Be3P2 [I41/acd] by DFT (r2SCAN) -> magnetic moment 0.00 μB per atom
zinc scandium sulfide ZnSc2S4 [Fd-3m, no. 227] by hybrid DFT (HSE06) -> magnetic moment 0.00 μB per atom